Computed values

amorphous oxide with a metal composition of In:Ga:Zn = 2:1:1, In atom (neighbours O at 2.05, 2.13, 2.26, 2.28 and 2.40 Å; H at 1.83 Å; nearest metal Ga at 3.05 Å; 1.83 Å from the defect) at an O vacancy holding one H (charge +1; as H on metal; the missing O was bonded to 3 In and 1 Zn; nearest metals In at 1.9 Å, In at 2.2 Å, In at 2.3 Å, Ga at 3.5 Å and Zn at 3.5 Å) by LAK on r2SCAN geometries (remark: such values missed their lab check, which had only other elements; a learned potential made the glass; includes a lasting rearrangement of the glass) → nuclear quadrupole interaction constant C_Q(¹¹⁵In) -282 MHz, EFG asymmetry parameter η 0.84
amorphous InGaZnO4 of low density (5.24 g/cm³), In atom (bonded to 4 O; 3.72 Å from the defect) at an O vacancy holding one H (charge +1; as H on metal; the missing O was bonded to 2 In, 1 Ga and 1 Zn; nearest metals Ga at 1.8 Å, Zn at 2.0 Å, In at 2.5 Å, In at 3.1 Å and In at 3.7 Å) by LAK on r2SCAN geometries (remark: such values missed their lab check, which had only other elements; a learned potential made the glass; the sign means little, as η is near 1) → nuclear quadrupole interaction constant C_Q(¹¹⁵In) -246 MHz
amorphous oxide with a metal composition of In:Ga:Zn = 1:1:2, In atom (bonded to 4 O and 1 H; to 5 O without the defect; 1.77 Å from the defect) at an O vacancy holding two H (charge 0; as two H on metals; the missing O was bonded to 2 In and 2 Zn; nearest metals Zn at 1.8 Å, In at 2.2 Å, In at 2.4 Å, Zn at 3.0 Å and Ga at 3.4 Å) by HSE06 on r2SCAN geometries (remark: such values missed their lab check, which had only other elements; a learned potential made the glass) → nuclear quadrupole interaction constant C_Q(¹¹⁵In) 144 MHz
In2O3 (amorphous), In atom (bonded to 5 O and 1 H; to 5 O without the defect; 2.34 Å from the defect) at an O vacancy holding one H (charge +1; as H on metal; the missing O was bonded to 3 In; nearest metals In at 2.3 Å, In at 2.7 Å, In at 2.8 Å, In at 2.8 Å and In at 3.6 Å) by HSE06 on r2SCAN geometries (remark: such values missed their lab check, which had only other elements; a learned potential made the glass) → nuclear quadrupole interaction constant C_Q(¹¹⁵In) 224 MHz
amorphous oxide with a metal composition of In:Ga:Zn = 5:1:6, In atom (bonded to 6 O at 2.13 to 2.27 Å) (the lower in coupling of 2 such), no defects, quench #1 by HSE06 on r2SCAN geometries (remark: such values missed their lab check, which had only other elements; a learned potential made the glass) → nuclear quadrupole interaction constant C_Q(¹¹⁵In) -96 MHz
amorphous indium-gallium oxide (1:1 In:Ga), In atom (bonded to 6 O; 2.04 Å from the defect) at an O vacancy (charge +2; the missing O was bonded to 1 In and 3 Ga; nearest metals In at 2.0 Å, Ga at 2.3 Å, Ga at 2.5 Å, Ga at 2.6 Å and Ga at 2.9 Å) by LAK on r2SCAN geometries (remark: such values missed their lab check, which had only other elements; a learned potential made the glass) → nuclear quadrupole interaction constant C_Q(¹¹⁵In) -209 MHz
amorphous In-Ga-Zn oxide (In:Ga:Zn = 1:3:2), In atom (bonded to 5 O; 2.77 Å from the defect) at interstitial H (charge -1; as a hydroxyl; nearest metals Zn at 2.4 Å, In at 2.7 Å, Ga at 2.7 Å, Zn at 2.7 Å and In at 2.8 Å) by LAK on r2SCAN geometries (remark: such values missed their lab check, which had only other elements; a learned potential made the glass; metals trap two of the electrons, and in HSE06 such forms are almost never as stable as charge +1; includes a lasting rearrangement of the glass) → nuclear quadrupole interaction constant C_Q(¹¹⁵In) 287 MHz
amorphous oxide with a metal composition of In:Ga:Zn = 2:1:2, In atom (bonded to 4 O at 2.00 to 2.11 Å) (the lower in coupling of 2 such), no defects, quench #1 by r2SCAN with semicore states (remark: such values missed their lab check, which had only other elements; a learned potential made the glass) → nuclear quadrupole interaction constant C_Q(¹¹⁵In) -272 MHz
amorphous indium-zinc oxide (1:1 In:Zn), In atom (bonded to 5 O; 2.75 Å from the defect) at interstitial H (charge +1; as a hydroxyl; nearest metals Zn at 2.5 Å, Zn at 2.5 Å, In at 2.8 Å, In at 2.9 Å and In at 3.1 Å) by HSE06 on r2SCAN geometries (remark: such values missed their lab check, which had only other elements; a learned potential made the glass) → nuclear quadrupole interaction constant C_Q(¹¹⁵In) -116 MHz
amorphous indium-zinc oxide (5:1 In:Zn), In atom (bonded to 6 O at 2.06 to 2.36 Å), no defects, quench #1 by LAK on r2SCAN geometries (remark: such values missed their lab check, which had only other elements; a learned potential made the glass) → nuclear quadrupole interaction constant C_Q(¹¹⁵In) -259 MHz
amorphous oxide with a metal composition of In:Ga:Zn = 4:2:3, In atom (with a share of the trapped electrons; neighbours O at 2.06, 2.21 and 2.24 Å; nearest metal In at 2.84 Å; 4.22 Å from the defect) at interstitial H (charge -1; as a hydroxyl; nearest metals Zn at 2.4 Å, In at 2.6 Å, In at 2.6 Å, In at 3.0 Å and In at 3.0 Å) by LAK on r2SCAN geometries (remark: such values missed their lab check, which had only other elements; a learned potential made the glass; it may ionize in a larger cell; metals trap two of the electrons, and in HSE06 such forms are almost never as stable as charge +1; includes a lasting rearrangement of the glass) → nuclear quadrupole interaction constant C_Q(¹¹⁵In) -391 MHz, EFG asymmetry parameter η 0.69
amorphous indium-gallium oxide (3:1 In:Ga), In atom (neighbours O at 2.17, 2.20, 2.23, 2.27, 2.30 and 2.39 Å; H at 1.97 Å; nearest metal In at 3.28 Å; 1.97 Å from the defect) at an O vacancy holding two H (charge 0; as two H on metals; the missing O was bonded to 3 In; nearest metals In at 1.9 Å, In at 2.1 Å, In at 2.1 Å, In at 3.7 Å and In at 3.7 Å) by DFT (r2SCAN) (remark: such values missed their lab check, which had only other elements; a learned potential made the glass) → nuclear quadrupole interaction constant C_Q(¹¹⁵In) 76 MHz, EFG asymmetry parameter η 0.89
amorphous In-Zn oxide (In:Zn = 2:1), In atom (bonded to 5 O at 2.08 to 2.25 Å), defect-free, quenched sample 2 by DFT (r2SCAN) (remark: such values missed their lab check, which had only other elements; a learned potential made the glass) → nuclear quadrupole interaction constant C_Q(¹¹⁵In) 194 MHz, EFG asymmetry parameter η 0.66
amorphous oxide with a metal composition of In:Ga:Zn = 3:2:1, In atom (bonded to 5 O at 2.07 to 2.23 Å), no defects, quench #1 by HSE06 on r2SCAN geometries (remark: such values missed their lab check, which had only other elements; a learned potential made the glass; the sign means little, as η is near 1) → nuclear quadrupole interaction constant C_Q(¹¹⁵In) 259 MHz
amorphous indium-gallium oxide (2:1 In:Ga), In atom (bonded to 6 O; 3.64 Å from the defect) at an O vacancy holding one H (charge -1; as H on metal; the missing O was bonded to 3 In and 1 Ga; nearest metals In at 1.7 Å, Ga at 2.2 Å, In at 2.2 Å, Ga at 2.5 Å and Ga at 3.5 Å) by HSE06 on r2SCAN geometries (remark: such values missed their lab check, which had only other elements; a learned potential made the glass; metals trap two of the electrons, and in HSE06 such forms are almost never as stable as charge +1) → nuclear quadrupole interaction constant C_Q(¹¹⁵In) -85 MHz
amorphous In-Ga-Zn oxide (In:Ga:Zn = 3:1:2), In atom (bonded to 5 O; 3.83 Å from the defect) at an O vacancy (charge +2; the missing O was bonded to 3 In and 1 Zn; nearest metals In at 2.4 Å, In at 2.5 Å, In at 2.6 Å, Zn at 2.8 Å and In at 3.5 Å) by HSE06 on r2SCAN geometries (remark: such values missed their lab check, which had only other elements; a learned potential made the glass) → nuclear quadrupole interaction constant C_Q(¹¹⁵In) -375 MHz
amorphous In-Ga-Zn oxide (In:Ga:Zn = 2:1:3), In atom (with a share of the trapped electrons; neighbours O at 2.08, 2.09, 2.34 and 2.46 Å; nearest metal Ga at 2.62 Å; 2.65 Å from the defect) at interstitial H (charge -1; as a hydroxyl; nearest metals Zn at 2.4 Å, Zn at 2.5 Å, In at 2.6 Å, In at 2.6 Å and In at 2.7 Å) by HSE06 on r2SCAN geometries (remark: such values missed their lab check, which had only other elements; a learned potential made the glass; metals trap two of the electrons, and in HSE06 such forms are almost never as stable as charge +1; includes a lasting rearrangement of the glass; the sign means little, as η is near 1) → nuclear quadrupole interaction constant C_Q(¹¹⁵In) 302 MHz, EFG asymmetry parameter η 0.91
amorphous oxide with a metal composition of In:Ga:Zn = 10:1:1, In atom (with a share of the trapped electrons; neighbours O at 2.16, 2.17, 2.18, 2.23 and 2.33 Å; nearest metal In at 3.15 Å; 2.03 Å from the defect) at an O vacancy (charge 0; the missing O was bonded to 3 In; nearest metals In at 1.9 Å, In at 2.0 Å, In at 2.3 Å, In at 3.5 Å and In at 3.8 Å) by HSE06 on r2SCAN geometries (remark: such values missed their lab check, which had only other elements; a learned potential made the glass; it may ionize in a larger cell) → nuclear quadrupole interaction constant C_Q(¹¹⁵In) 71 MHz, EFG asymmetry parameter η 0.70